Relaxed structures from a DFT study of these cases:
- bis(ethylcyclopentadienyl)ruthenium adsorbed on a full inhibitor layer of (tert-butyl)(dimethylamino)dimethylsilane (bound by SiMe2(tBu)(NMe2) → SiC8H20N* + ½ H2; 1.9 per nm²) on bare Ru(0001)
- the reaction Ru(EtCp)2 → C14H17Ru* + H* (by C-H scission; Ru(EtCp)2 = bis(ethylcyclopentadienyl)ruthenium) at a full inhibitor layer of (tert-butyl)(dimethylamino)dimethylsilane (bound by SiMe2(tBu)(NMe2) → SiC8H20N* + ½ H2; 1.9 per nm²) on bare Ru(0001)
- the reaction [C8H20NSi]* + Ru(EtCp)2 → EtCp* + [C8H20NSi]Ru(EtCp)* (Ru(EtCp)2 = bis(ethylcyclopentadienyl)ruthenium) at a full inhibitor layer of (tert-butyl)(dimethylamino)dimethylsilane (bound by SiMe2(tBu)(NMe2) → SiC8H20N* + ½ H2; 1.9 per nm²) on bare Ru(0001)
- bis(ethylcyclopentadienyl)ruthenium adsorbed on a full inhibitor layer of (tert-butyl)(dimethylamino)dimethylsilane (bound by SiMe2(tBu)(NMe2) → SiC8H20N* + ½ H2; 1.9 per nm²), less one molecule per cell, on bare Ru(0001)
- the reaction Ru(EtCp)2 → C14H17Ru* + H* (by C-H scission; Ru(EtCp)2 = bis(ethylcyclopentadienyl)ruthenium) at a full inhibitor layer of (tert-butyl)(dimethylamino)dimethylsilane (bound by SiMe2(tBu)(NMe2) → SiC8H20N* + ½ H2; 1.9 per nm²), less one molecule per cell, on bare Ru(0001)

They can include metastable forms and reference structures, such as a clean host or a free molecule. Learned potentials proposed many of the starting structures, and made any amorphous part.

A slab (C16H40N2Ru100Si2), relaxed in r2SCAN+rVV10 with the first 50 atoms held:
160
Lattice="13.485 0 0 -6.7425 11.6784 0 0 0 27.5" pbc="T T F"
Ru 0 1.557 6
Ru 2.697 1.557 6
Ru 5.394 1.557 6
Ru 8.091 1.557 6
Ru 10.788 1.557 6
Ru -1.349 3.893 6
Ru 1.348 3.893 6
Ru 4.045 3.893 6
Ru 6.742 3.893 6
Ru 9.439 3.893 6
Ru -2.697 6.229 6
Ru 0 6.229 6
Ru 2.697 6.229 6
Ru 5.394 6.229 6
Ru 8.091 6.229 6
Ru -4.046 8.564 6
Ru -1.349 8.564 6
Ru 1.348 8.564 6
Ru 4.045 8.564 6
Ru 6.742 8.564 6
Ru -5.394 10.9 6
Ru -2.697 10.9 6
Ru 0 10.9 6
Ru 2.697 10.9 6
Ru 5.394 10.9 6
Ru 1.348 0.779 8.126
Ru 4.045 0.779 8.126
Ru 6.742 0.779 8.126
Ru 9.439 0.779 8.126
Ru 12.136 0.779 8.126
Ru 0 3.114 8.126
Ru 2.697 3.114 8.126
Ru 5.394 3.114 8.126
Ru 8.091 3.114 8.126
Ru 10.788 3.114 8.126
Ru -1.349 5.45 8.126
Ru 1.348 5.45 8.126
Ru 4.045 5.45 8.126
Ru 6.742 5.45 8.126
Ru 9.439 5.45 8.126
Ru -2.697 7.786 8.126
Ru 0 7.786 8.126
Ru 2.697 7.786 8.126
Ru 5.394 7.786 8.126
Ru 8.091 7.786 8.126
Ru -4.046 10.121 8.126
Ru -1.349 10.121 8.126
Ru 1.348 10.121 8.126
Ru 4.045 10.121 8.126
Ru 6.742 10.121 8.126
Ru 0.002 1.567 10.249
Ru 5.396 1.564 10.247
Ru 8.087 1.563 10.247
Ru 5.394 6.228 10.249
Ru 8.089 6.23 10.249
Ru -1.348 8.559 10.232
Ru 4.041 8.565 10.244
Ru -2.687 10.889 10.244
Ru 2.696 1.565 10.255
Ru 10.782 1.557 10.258
Ru -1.341 3.893 10.259
Ru 1.345 3.89 10.265
Ru 4.049 3.9 10.256
Ru 6.741 3.896 10.251
Ru 9.439 3.895 10.253
Ru -2.7 6.227 10.256
Ru 0.001 6.223 10.253
Ru 2.694 6.229 10.257
Ru -4.047 8.561 10.253
Ru 1.347 8.574 10.264
Ru 6.739 8.563 10.259
Ru -5.395 10.912 10.255
Ru 0.006 10.889 10.253
Ru 2.689 10.89 10.256
Ru 5.388 10.898 10.253
Ru 1.332 0.752 12.324
Ru 4.057 0.779 12.281
Ru 6.742 0.827 12.274
Ru 9.454 0.793 12.294
Ru 12.106 0.759 12.274
Ru 2.728 3.133 12.32
Ru 5.415 3.122 12.299
Ru 8.084 3.126 12.304
Ru 10.753 3.131 12.295
Ru 6.741 5.448 12.304
Ru -1.371 5.468 12.29
Ru 1.364 5.477 12.291
Ru 4.052 5.47 12.304
Ru 9.437 5.462 12.307
Ru -2.713 7.763 12.295
Ru -0.008 7.765 12.304
Ru 2.714 7.756 12.296
Ru 5.389 7.782 12.306
Ru 8.091 7.779 12.304
Ru -4.063 10.096 12.286
Ru -1.37 10.146 12.331
Ru 4.075 10.118 12.295
Ru 6.743 10.089 12.3
Ru -0.016 3.106 12.391
Ru 1.352 10.141 12.397
C 1.192 0.361 14.414
H 2.862 3.59 14.402
C -1.605 10.648 14.39
H 0.227 7.513 14.487
H 5.123 0.055 14.594
H 9.371 0.339 14.555
H 11.228 3.176 14.604
N -0.138 3.058 14.697
N 1.383 10.305 14.703
H -6.423 11.418 14.664
H 7.642 0.7 14.813
H 11.876 1.527 14.817
H -0.823 5.053 14.769
H 3.431 9.792 14.802
H -2.555 10.238 14.766
H -4.666 11.481 14.76
H 0.939 4.885 14.869
H 2.332 8.41 14.897
C 8.451 0.014 15.08
C -1.473 2.577 15.1
C -0.01 4.447 15.191
C 2.475 9.445 15.215
H 3.618 2.24 15.266
C 2.756 2.911 15.278
H -1.342 7.615 15.301
C -0.309 7.969 15.343
Si 1.158 1.947 15.36
Si -0.256 9.838 15.368
H 2.869 3.587 16.133
H 8.653 0.097 16.156
H 11.863 2.683 16.182
H 0.168 7.543 16.233
H -0.082 4.496 16.283
H 2.54 9.485 16.308
H 5.096 0.47 16.788
H 6.772 11.212 16.88
H 2.533 0.077 17.063
H 6.794 0.807 17.127
H -2.594 9.752 17.057
H 12.293 0.777 17.16
C 0.881 1.52 17.226
C -0.48 10.349 17.219
C 5.953 0.164 17.391
C -0.192 0.443 17.442
C 2.225 0.921 17.685
H 3.031 1.658 17.677
H -1.547 8.488 17.712
C -1.722 9.566 17.689
H -0.426 3.12 17.97
H 1.294 3.53 18.008
H 1.571 10.579 17.968
C 0.575 2.717 18.135
H 0.964 8.921 18.056
C 0.681 9.973 18.147
H 5.702 0.368 18.439
H 13.258 0.172 18.504
H 2.128 0.551 18.712
H -1.984 9.879 18.707
H 0.624 2.402 19.185
H 0.385 10.14 19.19

A slab (C16H40N2Ru100Si2), relaxed in r2SCAN+rVV10 with the first 50 atoms held:
160
Lattice="13.485 0 0 -6.7425 11.6784 0 0 0 27.5" pbc="T T F"
Ru 0 1.557 6
Ru 2.697 1.557 6
Ru 5.394 1.557 6
Ru 8.091 1.557 6
Ru 10.788 1.557 6
Ru -1.349 3.893 6
Ru 1.348 3.893 6
Ru 4.045 3.893 6
Ru 6.742 3.893 6
Ru 9.439 3.893 6
Ru -2.697 6.229 6
Ru 0 6.229 6
Ru 2.697 6.229 6
Ru 5.394 6.229 6
Ru 8.091 6.229 6
Ru -4.046 8.564 6
Ru -1.349 8.564 6
Ru 1.348 8.564 6
Ru 4.045 8.564 6
Ru 6.742 8.564 6
Ru -5.394 10.9 6
Ru -2.697 10.9 6
Ru 0 10.9 6
Ru 2.697 10.9 6
Ru 5.394 10.9 6
Ru 1.348 0.779 8.126
Ru 4.045 0.779 8.126
Ru 6.742 0.779 8.126
Ru 9.439 0.779 8.126
Ru 12.136 0.779 8.126
Ru 0 3.114 8.126
Ru 2.697 3.114 8.126
Ru 5.394 3.114 8.126
Ru 8.091 3.114 8.126
Ru 10.788 3.114 8.126
Ru -1.349 5.45 8.126
Ru 1.348 5.45 8.126
Ru 4.045 5.45 8.126
Ru 6.742 5.45 8.126
Ru 9.439 5.45 8.126
Ru -2.697 7.786 8.126
Ru 0 7.786 8.126
Ru 2.697 7.786 8.126
Ru 5.394 7.786 8.126
Ru 8.091 7.786 8.126
Ru -4.046 10.121 8.126
Ru -1.349 10.121 8.126
Ru 1.348 10.121 8.126
Ru 4.045 10.121 8.126
Ru 6.742 10.121 8.126
Ru 5.388 1.572 10.248
Ru 8.098 1.563 10.248
Ru -1.357 3.897 10.236
Ru 1.342 3.901 10.25
Ru 8.092 6.228 10.25
Ru -1.351 8.558 10.222
Ru 4.045 8.568 10.246
Ru 0.009 10.886 10.248
Ru -0.007 1.563 10.256
Ru 2.698 1.557 10.257
Ru 10.788 1.561 10.269
Ru 4.055 3.899 10.25
Ru 6.744 3.89 10.257
Ru 9.435 3.896 10.259
Ru -2.699 6.23 10.255
Ru -0.001 6.225 10.257
Ru 2.699 6.228 10.258
Ru 5.394 6.231 10.253
Ru -4.042 8.564 10.255
Ru 1.345 8.575 10.264
Ru 6.742 8.566 10.255
Ru -5.391 10.899 10.254
Ru -2.696 10.888 10.255
Ru 2.69 10.895 10.253
Ru 5.396 10.897 10.256
Ru 4.062 0.745 12.309
Ru 1.346 0.787 12.317
Ru 6.721 0.802 12.293
Ru 9.449 0.796 12.292
Ru 12.116 0.753 12.322
Ru 2.692 3.131 12.319
Ru 8.092 3.13 12.305
Ru 10.78 3.132 12.316
Ru 5.406 3.157 12.304
Ru 6.744 5.447 12.306
Ru -1.353 5.456 12.293
Ru 1.355 5.498 12.301
Ru 4.057 5.462 12.308
Ru 9.443 5.459 12.306
Ru -2.708 7.787 12.297
Ru -0.013 7.768 12.29
Ru 2.71 7.765 12.296
Ru 5.394 7.789 12.305
Ru 8.094 7.787 12.306
Ru -4.071 10.091 12.306
Ru 4.081 10.105 12.287
Ru 6.749 10.1 12.305
Ru -1.353 10.158 12.325
Ru 0.049 3.105 12.351
Ru 1.379 10.118 12.399
C 1.273 2.455 14.005
C -1.195 11.436 14.049
H 6.281 0.634 14.189
H 1.387 1.341 14.242
H 2.338 2.864 14.201
H 12.018 0.72 14.429
H 4.616 0.168 14.5
H 10.806 2.906 14.635
H -0.355 7.796 14.592
H 3.065 11.562 14.621
N 1.397 10.277 14.718
H 8.258 0.73 14.807
H 1.803 8.2 14.943
H 3.226 9.244 14.918
H -0.706 5.222 14.963
C 2.081 11.526 15.112
H 1.024 5.45 15.166
H -1.908 8.308 15.237
Si -0.349 10.237 15.236
C 2.195 9.161 15.279
C -0.829 8.435 15.351
C 12.362 0.866 15.5
H -0.163 0.359 15.584
Si 0.449 3.099 15.591
C 0.148 4.939 15.585
C 11.152 2.901 15.702
N -1.056 2.252 15.845
H 3.418 3.515 15.975
H 11.18 3.936 16.037
H 11.621 0.33 16.105
H 2.658 1.028 16.085
H 2.247 11.563 16.196
H 10.381 2.365 16.269
H -0.535 8.028 16.325
H 5.376 1.235 16.4
H 2.204 9.193 16.375
H -0.013 5.324 16.596
H -2.813 10.726 16.627
H 7.088 1.207 16.825
C 2.871 3.654 16.914
C 2.145 1.28 17.019
C 1.65 2.728 17.03
H 2.593 4.708 16.982
C -0.649 10.931 17.006
C 6.112 0.785 17.071
H 1.336 0.56 17.168
C -2.066 10.452 17.377
H -2.108 9.37 17.51
H 3.573 3.445 17.73
H 2.864 1.131 17.832
H 1.334 10.76 17.936
H 0.368 9.283 18.044
H 5.864 1.111 18.088
C 0.32 10.375 18.058
H -2.371 10.913 18.323
C 0.941 2.995 18.363
H 0.605 4.031 18.449
H 0.069 2.349 18.488
H -0.017 10.67 19.059
H 1.626 2.806 19.198

A slab (C30H58N2Ru101Si2), relaxed in r2SCAN+rVV10 with the first 50 atoms held:
193
Lattice="13.485 0 0 -6.7425 11.6784 0 0 0 27.5" pbc="T T F"
Ru 0 1.557 6
Ru 2.697 1.557 6
Ru 5.394 1.557 6
Ru 8.091 1.557 6
Ru 10.788 1.557 6
Ru -1.349 3.893 6
Ru 1.348 3.893 6
Ru 4.045 3.893 6
Ru 6.742 3.893 6
Ru 9.439 3.893 6
Ru -2.697 6.229 6
Ru 0 6.229 6
Ru 2.697 6.229 6
Ru 5.394 6.229 6
Ru 8.091 6.229 6
Ru -4.046 8.564 6
Ru -1.349 8.564 6
Ru 1.348 8.564 6
Ru 4.045 8.564 6
Ru 6.742 8.564 6
Ru -5.394 10.9 6
Ru -2.697 10.9 6
Ru 0 10.9 6
Ru 2.697 10.9 6
Ru 5.394 10.9 6
Ru 1.348 0.779 8.126
Ru 4.045 0.779 8.126
Ru 6.742 0.779 8.126
Ru 9.439 0.779 8.126
Ru 12.136 0.779 8.126
Ru 0 3.114 8.126
Ru 2.697 3.114 8.126
Ru 5.394 3.114 8.126
Ru 8.091 3.114 8.126
Ru 10.788 3.114 8.126
Ru -1.349 5.45 8.126
Ru 1.348 5.45 8.126
Ru 4.045 5.45 8.126
Ru 6.742 5.45 8.126
Ru 9.439 5.45 8.126
Ru -2.697 7.786 8.126
Ru 0 7.786 8.126
Ru 2.697 7.786 8.126
Ru 5.394 7.786 8.126
Ru 8.091 7.786 8.126
Ru -4.046 10.121 8.126
Ru -1.349 10.121 8.126
Ru 1.348 10.121 8.126
Ru 4.045 10.121 8.126
Ru 6.742 10.121 8.126
Ru -0.009 1.561 10.247
Ru 2.678 1.55 10.248
Ru 8.088 1.56 10.238
Ru -1.341 3.899 10.248
Ru 6.739 3.902 10.245
Ru 0 6.231 10.233
Ru -1.345 8.565 10.245
Ru 4.032 8.568 10.209
Ru 6.756 8.559 10.234
Ru -5.404 10.901 10.236
Ru -2.673 10.892 10.244
Ru 5.39 10.908 10.234
Ru 5.397 1.555 10.253
Ru 10.787 1.564 10.255
Ru 1.348 3.895 10.256
Ru 4.044 3.902 10.268
Ru 9.448 3.895 10.253
Ru -2.698 6.23 10.253
Ru 2.705 6.225 10.251
Ru 5.394 6.229 10.261
Ru 8.082 6.228 10.267
Ru -4.05 8.552 10.251
Ru 1.349 8.577 10.268
Ru 0.01 10.88 10.261
Ru 2.69 10.902 10.254
Ru 1.329 0.82 12.345
Ru 4.05 0.763 12.262
Ru 6.759 0.807 12.266
Ru 9.462 0.809 12.282
Ru 12.132 0.759 12.276
Ru 2.706 3.043 12.348
Ru 5.444 3.092 12.289
Ru 8.09 3.142 12.283
Ru 10.775 3.125 12.292
Ru 6.816 5.428 12.343
Ru 9.458 5.43 12.3
Ru -1.34 5.478 12.272
Ru 1.332 5.503 12.287
Ru -2.656 7.757 12.292
Ru 0.024 7.768 12.292
Ru 2.709 7.786 12.281
Ru 5.382 7.876 12.309
Ru -4.038 10.128 12.276
Ru 4.065 10.126 12.274
Ru 6.713 10.108 12.319
Ru -0.049 3.131 12.378
Ru -1.335 10.142 12.362
Ru 1.395 10.144 12.4
Ru 4.09 5.376 12.505
Ru 8.147 7.733 12.498
H 2.567 4.63 13.292
C -5.1 9.338 14.097
C 2.091 1.522 14.234
H 2.873 2.37 14.191
H -4.23 10.069 14.184
H 5.976 3.004 14.43
C 7.042 9.842 14.415
H 9.375 0.618 14.455
H 11.098 3.472 14.49
C 4.314 5.281 14.53
Ru 5.726 6.833 14.463
H -2.754 7.801 14.489
C -1.365 10.616 14.466
H 5.37 0.03 14.624
H -0.971 5.277 14.594
H 0.523 7.612 14.6
H 2.715 0.716 14.659
H 7.616 0.807 14.727
N -0.294 3.283 14.744
C 8.588 8.028 14.687
H 3.656 10.181 14.682
N 1.568 10.479 14.749
H 11.665 1.809 14.8
H 9.877 5.48 14.847
H 2.821 6.927 14.823
H 6.983 10.864 14.769
H 0.768 5.122 14.892
H -2.309 10.256 14.894
C 8.497 0.229 15.016
C 11.82 2.854 15.063
H 8.027 4.183 15.124
C -0.207 4.7 15.14
H 2.715 8.735 15.054
C 3.707 6.429 15.188
C -3.562 7.606 15.231
C 2.779 9.8 15.233
C 6.414 8.795 15.256
C 6.032 3.46 15.44
Si 0.997 2.269 15.549
C 5.314 4.762 15.458
C 7.387 7.755 15.484
C 0.119 8.038 15.533
Si 0.005 9.901 15.471
C -3.486 6.167 15.696
H -0.868 7.599 15.686
H 5.589 11.595 15.706
C 7.492 3.564 15.849
H 2.627 4.118 15.784
H 7.974 2.588 15.882
H 5.695 9.097 16.008
H 8.72 0.409 16.078
H 5.491 2.764 16.095
H 11.583 3.013 16.126
H -3.319 8.268 16.077
H -0.399 4.829 16.216
H -2.525 5.955 16.166
H 0.768 7.696 16.347
H 2.952 9.989 16.301
H 9.215 5.941 16.42
C 4.413 6.684 16.387
H 7.487 7.224 16.422
H -5.177 11.024 16.381
C 2.112 3.458 16.482
C 5.368 5.652 16.554
C 12.479 0.311 16.711
H 7.601 4.018 16.838
H 5.187 0.453 16.871
H 11.619 0.942 16.94
C 0.315 1.079 16.923
H 2.886 2.881 17
H 6.864 0.953 17.105
H 4.248 7.507 17.069
C 1.449 0.067 17.192
H 1.61 4.079 17.224
H 2.414 0.561 17.344
H -2.294 9.766 17.306
C -0.217 10.465 17.313
C 6.097 0.254 17.443
H 6.059 5.578 17.382
H 5.707 11.143 17.407
H -1.144 8.55 17.886
C -1.373 9.618 17.876
H 1.839 10.898 17.946
H -0.579 2.724 18.085
H 1.383 9.198 18.123
H -5.518 11.183 18.106
C 0.126 1.897 18.216
C 1.014 10.226 18.194
H 5.884 0.486 18.494
H 1.063 2.309 18.589
H -1.579 9.922 18.909
H -0.281 1.241 18.994
H 0.759 10.407 19.246

A slab (C30H58N2Ru101Si2), relaxed in r2SCAN+rVV10 with the first 50 atoms held:
193
Lattice="13.485 0 0 -6.7425 11.6784 0 0 0 27.5" pbc="T T F"
Ru 0 1.557 6
Ru 2.697 1.557 6
Ru 5.394 1.557 6
Ru 8.091 1.557 6
Ru 10.788 1.557 6
Ru -1.349 3.893 6
Ru 1.348 3.893 6
Ru 4.045 3.893 6
Ru 6.742 3.893 6
Ru 9.439 3.893 6
Ru -2.697 6.229 6
Ru 0 6.229 6
Ru 2.697 6.229 6
Ru 5.394 6.229 6
Ru 8.091 6.229 6
Ru -4.046 8.564 6
Ru -1.349 8.564 6
Ru 1.348 8.564 6
Ru 4.045 8.564 6
Ru 6.742 8.564 6
Ru -5.394 10.9 6
Ru -2.697 10.9 6
Ru 0 10.9 6
Ru 2.697 10.9 6
Ru 5.394 10.9 6
Ru 1.348 0.779 8.126
Ru 4.045 0.779 8.126
Ru 6.742 0.779 8.126
Ru 9.439 0.779 8.126
Ru 12.136 0.779 8.126
Ru 0 3.114 8.126
Ru 2.697 3.114 8.126
Ru 5.394 3.114 8.126
Ru 8.091 3.114 8.126
Ru 10.788 3.114 8.126
Ru -1.349 5.45 8.126
Ru 1.348 5.45 8.126
Ru 4.045 5.45 8.126
Ru 6.742 5.45 8.126
Ru 9.439 5.45 8.126
Ru -2.697 7.786 8.126
Ru 0 7.786 8.126
Ru 2.697 7.786 8.126
Ru 5.394 7.786 8.126
Ru 8.091 7.786 8.126
Ru -4.046 10.121 8.126
Ru -1.349 10.121 8.126
Ru 1.348 10.121 8.126
Ru 4.045 10.121 8.126
Ru 6.742 10.121 8.126
Ru -0.013 1.562 10.242
Ru 8.087 1.564 10.237
Ru -1.358 3.902 10.229
Ru 1.34 3.895 10.242
Ru 9.444 3.892 10.25
Ru -2.695 6.232 10.246
Ru -1.343 8.56 10.247
Ru 4.033 8.564 10.215
Ru 6.758 8.567 10.218
Ru -5.394 10.896 10.245
Ru 2.708 1.557 10.26
Ru 5.393 1.553 10.251
Ru 10.792 1.565 10.259
Ru 4.048 3.901 10.265
Ru 6.739 3.907 10.255
Ru 0.004 6.221 10.257
Ru 2.708 6.223 10.26
Ru 5.405 6.233 10.252
Ru 8.083 6.224 10.266
Ru -4.041 8.563 10.251
Ru 1.345 8.575 10.272
Ru -2.676 10.894 10.257
Ru 0.008 10.88 10.261
Ru 2.689 10.896 10.252
Ru 5.398 10.9 10.251
Ru 1.335 0.809 12.295
Ru 4.062 0.76 12.287
Ru 6.757 0.81 12.259
Ru 9.466 0.808 12.278
Ru 12.1 0.765 12.294
Ru 2.681 3.096 12.312
Ru 5.424 3.089 12.3
Ru 8.103 3.141 12.283
Ru 10.771 3.103 12.326
Ru 9.444 5.433 12.297
Ru -1.339 5.472 12.311
Ru 1.335 5.484 12.292
Ru -2.66 7.748 12.291
Ru 0.017 7.749 12.302
Ru 2.698 7.779 12.29
Ru 5.375 7.846 12.297
Ru -4.049 10.144 12.302
Ru 4.051 10.127 12.276
Ru 6.693 10.085 12.33
Ru 0.045 3.076 12.405
Ru 4.04 5.377 12.434
Ru 6.791 5.434 12.353
Ru 8.153 7.75 12.39
Ru -1.352 10.144 12.356
Ru 1.373 10.149 12.396
H -1.321 3.909 13.335
C 1.193 2.321 14.06
C -5.284 9.321 14.098
H 1.342 1.182 14.196
H -4.432 10.054 14.238
H 2.238 2.747 14.264
H 9.336 0.588 14.447
H 5.797 2.982 14.358
Ru 5.395 6.748 14.433
C -1.448 10.657 14.444
C 3.98 5.162 14.47
H -2.92 7.896 14.466
C 6.855 9.779 14.456
H 5.281 0.072 14.609
H 0.393 7.607 14.587
C 8.409 7.956 14.575
H 7.577 0.802 14.707
H 3.575 10.093 14.663
N 1.497 10.464 14.719
H 9.822 5.485 14.752
H 2.46 6.785 14.773
H 6.742 10.783 14.843
H 10.551 2.621 14.859
H -2.392 10.289 14.864
C 8.449 0.21 14.997
H 2.585 8.685 15.047
H 7.765 4.353 15.084
C 3.353 6.297 15.135
H 11.599 0.258 15.181
H -0.319 5.037 15.241
C -3.735 7.612 15.173
C 6.241 8.676 15.237
C 2.685 9.75 15.215
C 7.194 7.607 15.348
C 5.833 3.453 15.365
C 5.025 4.703 15.393
Si -0.081 9.922 15.445
C -0.018 8.059 15.505
C -3.547 6.174 15.602
H -1.018 7.644 15.633
H 7.841 2.702 15.706
H 2.779 0.668 15.812
Si 0.375 2.706 15.754
C 11.069 2.876 15.806
C 7.288 3.64 15.761
H -2.189 3.936 15.77
H 1.327 4.968 15.846
N 12.266 2.095 16.009
H 5.353 2.714 16.019
C 0.325 4.555 15.981
H -2.543 6.024 16.007
H -3.569 8.266 16.045
H 5.554 8.94 16.034
H 8.666 0.382 16.061
C 11.964 0.688 16.13
H 7.318 7.015 16.248
H 3.206 3.158 16.342
C 4.053 6.582 16.334
H 0.599 7.696 16.333
H 2.86 9.945 16.281
H 12.839 0.122 16.446
H 9.218 5.881 16.368
C 5.049 5.593 16.496
H -5.341 11.495 16.514
H 10.357 2.7 16.626
C 2.148 0.593 16.704
H 7.379 4.016 16.784
H 5.208 0.538 16.857
H 11.181 0.533 16.887
H -0.022 4.825 16.983
H 3.854 7.398 17.016
H 6.902 0.96 17.128
C 1.539 1.948 17.09
H -2.372 9.837 17.247
C 2.704 2.93 17.284
H 5.747 5.547 17.32
C -0.275 10.485 17.288
C 6.099 0.288 17.437
H 2.786 0.234 17.522
H 2.377 3.878 17.717
H -1.261 8.597 17.85
C -1.464 9.67 17.833
H 1.789 10.835 17.94
H 3.452 2.495 17.96
H 1.277 9.148 18.083
C 0.942 10.185 18.171
H 0.003 1.064 18.382
C 0.794 1.814 18.423
H 5.879 0.509 18.489
H 0.335 2.76 18.724
H -1.678 9.982 18.862
H 1.495 1.52 19.214
H 0.687 10.356 19.224

A slab (C16H40N2Ru100Si2), relaxed in r2SCAN+rVV10 with the first 50 atoms held:
160
Lattice="13.485 0 0 -6.7425 11.6784 0 0 0 27.5" pbc="T T F"
Ru 0 1.557 6
Ru 2.697 1.557 6
Ru 5.394 1.557 6
Ru 8.091 1.557 6
Ru 10.788 1.557 6
Ru -1.349 3.893 6
Ru 1.348 3.893 6
Ru 4.045 3.893 6
Ru 6.742 3.893 6
Ru 9.439 3.893 6
Ru -2.697 6.229 6
Ru 0 6.229 6
Ru 2.697 6.229 6
Ru 5.394 6.229 6
Ru 8.091 6.229 6
Ru -4.046 8.564 6
Ru -1.349 8.564 6
Ru 1.348 8.564 6
Ru 4.045 8.564 6
Ru 6.742 8.564 6
Ru -5.394 10.9 6
Ru -2.697 10.9 6
Ru 0 10.9 6
Ru 2.697 10.9 6
Ru 5.394 10.9 6
Ru 1.348 0.779 8.126
Ru 4.045 0.779 8.126
Ru 6.742 0.779 8.126
Ru 9.439 0.779 8.126
Ru 12.136 0.779 8.126
Ru 0 3.114 8.126
Ru 2.697 3.114 8.126
Ru 5.394 3.114 8.126
Ru 8.091 3.114 8.126
Ru 10.788 3.114 8.126
Ru -1.349 5.45 8.126
Ru 1.348 5.45 8.126
Ru 4.045 5.45 8.126
Ru 6.742 5.45 8.126
Ru 9.439 5.45 8.126
Ru -2.697 7.786 8.126
Ru 0 7.786 8.126
Ru 2.697 7.786 8.126
Ru 5.394 7.786 8.126
Ru 8.091 7.786 8.126
Ru -4.046 10.121 8.126
Ru -1.349 10.121 8.126
Ru 1.348 10.121 8.126
Ru 4.045 10.121 8.126
Ru 6.742 10.121 8.126
Ru 5.387 1.572 10.248
Ru 8.098 1.564 10.247
Ru -1.357 3.898 10.236
Ru 1.342 3.901 10.25
Ru -1.352 8.558 10.221
Ru 4.045 8.568 10.246
Ru 0.009 10.886 10.246
Ru -0.007 1.563 10.256
Ru 2.697 1.557 10.258
Ru 10.789 1.56 10.269
Ru 4.055 3.899 10.251
Ru 6.745 3.89 10.257
Ru 9.435 3.896 10.26
Ru -2.699 6.231 10.255
Ru -0.001 6.225 10.256
Ru 2.699 6.228 10.258
Ru 5.394 6.232 10.253
Ru 8.092 6.228 10.25
Ru -4.042 8.564 10.255
Ru 1.344 8.575 10.264
Ru 6.742 8.566 10.255
Ru -5.391 10.899 10.254
Ru -2.697 10.889 10.256
Ru 2.69 10.895 10.253
Ru 5.397 10.897 10.255
Ru 4.064 0.745 12.311
Ru 1.346 0.787 12.317
Ru 6.722 0.803 12.293
Ru 9.449 0.796 12.293
Ru 12.117 0.751 12.321
Ru 0.048 3.106 12.35
Ru 2.692 3.131 12.319
Ru 8.091 3.13 12.305
Ru 10.781 3.131 12.316
Ru 5.406 3.157 12.305
Ru 6.744 5.446 12.306
Ru -1.354 5.458 12.293
Ru 1.356 5.498 12.301
Ru 4.057 5.462 12.308
Ru 9.442 5.46 12.306
Ru -2.708 7.788 12.297
Ru -0.014 7.769 12.29
Ru 2.709 7.766 12.297
Ru 5.394 7.79 12.305
Ru 8.094 7.786 12.305
Ru -4.072 10.09 12.305
Ru 4.08 10.105 12.287
Ru 6.749 10.101 12.305
Ru -1.352 10.158 12.325
Ru 1.379 10.117 12.399
C 1.269 2.459 14.006
C -1.194 11.443 14.044
H 6.288 0.637 14.184
H 1.382 1.345 14.247
H 2.333 2.868 14.204
H 12.036 0.704 14.441
H 4.62 0.182 14.497
H 10.807 2.888 14.601
H -0.376 7.797 14.6
H 3.08 11.53 14.637
N 1.393 10.27 14.717
H 8.284 0.722 14.793
H 1.779 8.188 14.947
H 3.212 9.218 14.918
H -0.728 5.229 14.955
C 2.09 11.511 15.114
H 1.002 5.462 15.154
H -1.926 8.324 15.235
Si -0.354 10.241 15.233
C 2.181 9.146 15.28
C -0.847 8.443 15.355
C 12.362 0.868 15.515
H -0.161 0.369 15.621
Si 0.438 3.11 15.586
C 0.129 4.948 15.574
C 11.14 2.9 15.674
N -1.066 2.26 15.84
H 3.382 3.607 15.985
H 11.158 3.939 15.995
H 11.615 0.338 16.117
H 2.707 1.096 16.076
H 10.363 2.367 16.235
H 2.238 11.555 16.2
H -0.562 8.038 16.332
H 5.41 1.256 16.385
H 2.191 9.182 16.376
H -0.032 5.333 16.586
H -2.817 10.762 16.604
H 7.115 1.202 16.835
C 2.834 3.714 16.927
C 2.175 1.32 17.007
C 1.639 2.753 17.029
H 2.529 4.758 17.015
C -0.652 10.94 17.001
H 1.387 0.574 17.136
C 6.129 0.794 17.066
C -2.079 10.48 17.361
H -2.136 9.399 17.497
H 3.543 3.508 17.738
H 2.888 1.182 17.827
H 1.324 10.735 17.939
H 0.331 9.277 18.045
H 5.87 1.124 18.08
C 0.302 10.369 18.057
H -2.386 10.948 18.303
C 0.918 2.989 18.361
H 0.534 4.009 18.446
H 0.077 2.304 18.487
H -0.033 10.673 19.056
H 1.612 2.832 19.196
